compound, space group, case, theory, surface energy [J/m²]
Y7Pd3, P63mc, (10-10) surface, r2SCAN meta-GGA, 1.0
anosovite-type Ta3N5(023), -, -, r2SCAN+rVV10, 1.5
Ga2Al7(110), "Immm, orthorhombic", -, r2SCAN meta-GGA, 0.8
Li3VO4(110), "I-42m, tetragonal", -, r2SCAN+rVV10, 1.0